First-principles data

We ran r2SCAN on the Re/Rh interphase boundary with (0001)_hcp and (111)_fcc contact planes (lowest layer listed first, strain within 1.3%, close-packed rows parallel) (remark: an idealized interface) and found that its interface distance d_int between the bottom Re and top Rh slabs is 2.13 Å and its closest Re–Rh contact between the rhenium below and the rhodium above is 2.64 Å. When the (H_i + Cl_C) complex in 4H-CSi [P6_3mc] (4H polytype, charge 0, Cs symmetry, local vibrational mode: the 2nd highest of 3, a bend or wag of H across its bond to Si) is calculated with r2SCAN, the fraction of the mode's kinetic energy localized on the defect's H atom is 0.94 and the angle between the c axis and the displacement of the defect H atom is 90 °. We ran ωB97M-V without VV10//ωB97X-D3(BJ) on gaseous FeH2(CO) (name: carbonyldihydridoiron) (remark: a ground state's spin is unsure) and found that its dipole moment is 3.23 D. We ran r2SCAN on O at the Σ19 (331)[1-10] symmetric tilt grain boundary in fcc Cu (interstitial, 3.59 solute atoms per nm²) (remark: the solute changed the boundary's structure) and found that its nearest-neighbour O–Cu spacing (minimum) is 2.07 Å, its shortest oxygen-oxygen distance is 2.53 Å, its Q_Bader of solute O is -1.10 e and its expansion normal to the boundary relative to the clean boundary is 0.20 Å. When a pair of neutral Cr and Zn atoms in vacuum (lowest-energy spin-unrestricted solution found) is calculated with scalar-relativistic MP2 (remark: less sure, as one determinant describes the pair poorly; unlike r2SCAN's), the net unpaired electron count at an internuclear distance of 1.2 Å is 0.00. We ran PBEsol ΔSCF on r²SCAN+rVV10 geometries on a surface Si atom (bonded to 2 O and C, and to F of the adsorbate; 1.9 Å below the adsorbate-free surface's top heavy atom) beside reacted F2 (split into F (on Si) and CH3F (with CH3 from the slab, with no bond to the surface)) on CH3-functionalized a-SiO2 with 4.1 Si-CH3 sites per nm² (coverage = 0.69/nm2) (remark: its lab check passed, but had no case like this; one small patch, and a learned potential made the glass; other products may be lower) and found that its Si 2p3/2 binding energy (referenced to the vacuum level of the adsorbate-free surface, calibrated to one measured line) is 107.52 eV and its ΔBE(Si 2p3/2) vs. the substrate peak is -0.31 eV. When the reaction SiHFCl(g) + e⁻ → SiHF⁺(g) + Cl(g) + 2e⁻ is calculated with r²SCAN-D4//ωB97X-D3(BJ) (remark: not checked against measurements), the 0 K thermochemical threshold energy is 12.96 eV. When dissociative electron attachment to gas-phase CH3CF3 forming CH3⁻ and CF3 (parent molecule: 1,1,1-trifluoroethane) is calculated with CCSD(T)//ωB97X-D3(BJ) (remark: not checked against measurements), the 0 K thermochemical threshold energy is 4.32 eV. We ran r2SCAN on AsSb3Zr5 [P6_3/mcm] (geometry optimized at the r²SCAN level) and found that its ρ₀λ product along a (constant mean free path approximation) is 21.9 ×10⁻¹⁶ Ω m², its resistivity–mean free path product for transport along c, constant-λ approximation is 13.2 ×10⁻¹⁶ Ω m² and its ratio λ/⟨σ⟩ of mean free path to direction-averaged conductivity (constant λ) is 17.9 ×10⁻¹⁶ Ω m². When bulk GaAs (F-43m) in which B substitutes for 6.25% of the Ga (N_B = 1.4×10²¹ cm⁻³) (neutral dopants on a regular lattice, r2SCAN cell of the dopant-free crystal, SOC off) is calculated with HSE06 on r²SCAN geometries (remark: not checked against measurements), the number of free carriers per dopant atom in the host bands is 0.00, the calculated bandgap of the undoped material is 1.300 eV and the energy separation of filled and empty bands in the doped crystal at the calculated k-points is 1.147 eV. When the gas-phase dissociative ionization e⁻ + ZrCl2(NMe2) → ZrCl2⁺ + NMe2 + 2 e⁻ is calculated with PBE0-D3(BJ)//ωB97X-D3(BJ) (remark: not checked against measurements), the 0 K thermochemical threshold energy is 11.24 eV. When Cu interstitial in a-In2O3 (E_F at midgap) is calculated with PBEsol on r²SCAN geometries (remark: not checked against measurements; a learned potential made the glass; charge or spin leaves the guest in some cells; this method may prefer other sites), the energetically favored charge state is 1 e.